formula  symmetry  case  method  remark  result
Si  Fd-3m  interstitial Mo at the 90° Shockley partial, Burgers vector 1/6⟨112⟩, line along ⟨110⟩, glide plane (111), core structure: glide set, with the single-period reconstruction, one defect per 15.4 Å of line  DFT-r2SCAN  -  distance between Mo and its closest neighboring atom at the core, charge 0 2.33 Å; Löwdin charge on Mo at the dislocation core in charge state 0 0.13 e; lowest-energy site to core center distance (q = 0) 1.0 Å; excess Voronoi volume of its most stable site in the clean dislocation core, for charge state 0 2.1 %
rutile tin dioxide  P42/mnm, #136  Mo_Sn center, charge 0, spin 1, about C2h symmetry, nucleus: Sn with 6 O at 2.06 to 2.07 Å, 3.72 Å from the atom with the most spin, mean of 2 alike  DD-PBE0 on HSE06 geometries  -  Voronoi spin population of the atom 0.004 electrons
La-substituted Si site in an a-SiO2 stack with TaN(001) electrodes on both sides and 4.0 more O per square nanometre  -  N = 8.0×10¹³ cm⁻², a-SiO2 site coordinated to 4 O, 9.6 Å from the electrode's outermost plane at interface 1  LAK  one site in one model; the defect moves or rebonds away from this site; a lone defect's would differ; not checked against measurements  formation energy at the electrode's Fermi level (against double hcp La and Si) -1.14 eV
zero-bias MIM junction of FE ZrO2(001) (Pca2_1) with Mo(110) on both sides  -  8 cation planes thick, bcc Mo strained to fit the film, abrupt single-domain model, polarization counted from cubic fluorite, with 1 O added for each outermost cation at its top interface, polarized toward the top interface, at the interface that the polarization points toward  r2SCAN+rVV10  not checked against measurements  film–electrode spacing, measured from the outermost cations to the first electrode plane 2.72 Å; rumpling of the electrode's first atomic plane 0.53 Å; Bader charge summed over the near half of the electrode, per interface area 6.96 e/nm²; mean Bader charge q_Bader of the film's outermost O -1.23 e; furthest extent of the film's oxygen beyond its last cation layer towards the electrode 1.34 Å
an O dangling bond (backed by one Si) near the interface of SiO2 on Si0.75Ge0.25(110) strained to Si  -  5.7 Å into the amorphous SiO2 from interface 1, total charge 0, reaction: O-H → bare O + H on a nearby anion  RPBE  one path at one site in one model; not checked against measurements  forward barrier height 2.37 eV; activation energy for the reverse reaction, Ea,r 0.16 eV; reaction energy 2.21 eV
amorphous InGaZnO4 with 6.9 OH per nm²  -  reaction O-H* + Zr(NMe2)4 → O-Zr(NMe2)3* + HNMe2 (first ligand exchange), 1.16 nm² cell  rev-vdW-DF2//r2SCAN+rVV10  not checked against measurements; crowded by its periodic images; one patch of a glass that a learned potential made  reactant adsorption energy (negative if bound) -2.42 eV
TiSi2(C54)(001), rearranged from the bare surface, at 15.3 adsorbed F per nm²  -  removal of one surface atom as Ti(g), simulation cell with a 1.57 nm² cross-section parallel to the surface  RPBE//r2SCAN+rVV10  not checked against measurements; a rebuilt layer, which a real surface needn't reach; an upper bound  lowest removal energy found among the sites, with any ligands supplied by the surface 7.02 eV
alpha-quartz silica  P3221, #154  Sc_Si center  DD-RSH-CAM  not converged with the cell's size; less sure for a partly filled d or f shell; the carriers may be the host's own; a charge may not be stable; the host's gap may be too wide; this method missed its lab check  (+2/+3) defect level above the top of the valence band 2.15 eV; (+1/+2) defect level above the top of the valence band 2.64 eV; (+1/+2) defect level below the bottom of the conduction band 8.33 eV